Calculated properties

YCu2Ge in Cmcm by r²SCAN → N(E$_{F}$) 0.46 per eV per atom
Sn$_{3}$Sr$_{2}$Zn$_{5}$ in #99 by r²SCAN → N(E$_{F}$) 0.25 per eV per atom
CoCu$_{2}$Ni$_{5}$ in #139 by r²SCAN → N(E$_{F}$) 0.61 per eV per atom
NiPtZn$_{6}$ in #69 by r²SCAN → N(E$_{F}$) 0.30 per eV per atom
PaRhIn₅ in P4/mmm by r²SCAN → N(E$_{F}$) 0.59 per eV per atom
Al$_{6}$VZr in #123 by r²SCAN → N(E$_{F}$) 0.26 per eV per atom
BiIn$_{3}$Mg$_{12}$ in #123 by r²SCAN → N(E$_{F}$) 0.43 per eV per atom
Li$_{2}$MnSe$_{4}$Ti in #10 by r²SCAN → N(E$_{F}$) 0.15 per eV per atom
Al$_{2}$Pd$_{9}$V in #123 by r²SCAN → N(E$_{F}$) 0.58 per eV per atom
TaNb12Sn3 in Pmmm by r²SCAN → N(E$_{F}$) 1.02 per eV per atom
Pu3GeC in P63/mmc by r²SCAN → N(E$_{F}$) 0.93 per eV per atom
Au$_{2}$CaSi in #63 by r²SCAN → N(E$_{F}$) 0.41 per eV per atom
Al$_{4}$BaLa in #216 by r²SCAN → N(E$_{F}$) 0.45 per eV per atom
Ba$_{2}$CuSr$_{2}$ in #123 by r²SCAN → N(E$_{F}$) 0.91 per eV per atom
Nb$_{2}$PtTi$_{3}$ in #65 by r²SCAN → N(E$_{F}$) 1.06 per eV per atom
AlCu$_{2}$Y$_{3}$ in #123 by r²SCAN → N(E$_{F}$) 0.61 per eV per atom
SrY3Ru in Pmma by r²SCAN → N(E$_{F}$) 0.76 per eV per atom
Mo$_{3}$Ta$_{3}$W$_{2}$ in #71 by r²SCAN → N(E$_{F}$) 0.44 per eV per atom
C$_{2}$Cl$_{5}$La$_{4}$ in #71 by r2SCAN+rVV10 → N(E$_{F}$) 0.19 per eV per atom
Pd4Au3Ge in I4/mmm by r²SCAN → N(E$_{F}$) 0.41 per eV per atom
LaScTe$_{2}$ in #166 by r2SCAN+rVV10 → N(E$_{F}$) 0.67 per eV per atom
Au$_{2}$Nb$_{4}$Ta$_{5}$ in #2 by r²SCAN → N(E$_{F}$) 0.88 per eV per atom
Ga$_{2}$La$_{4}$Si$_{5}$ in #10 by r²SCAN → N(E$_{F}$) 0.34 per eV per atom
AuCuSc$_{2}$Sn$_{2}$ in #6 by r²SCAN → N(E$_{F}$) 0.098 per eV per atom